Simulation summary

When monoclinic KBe2GaCl6 (#15) is calculated with r²SCAN+rVV10, the Be quadrupolar coupling constant C_Q (absolute value) is 0.369 MHz, the highest-frequency Be NQR line is 0.191 MHz, the main component V_zz of the EFG tensor at Ga is 0.87 ×10²¹ V/m², the EFG asymmetry (Ga) is 0.24, the Ga quadrupolar coupling constant C_Q (absolute value) is 3.60 MHz and the highest-frequency Ga NQR line is 1.82 MHz.
When tetragonal Sr2Mg4InGe3 (#115) is calculated with r2SCAN, the In quadrupolar coupling constant C_Q (absolute value) is 387 MHz and the highest-frequency In NQR line is 64.5 MHz.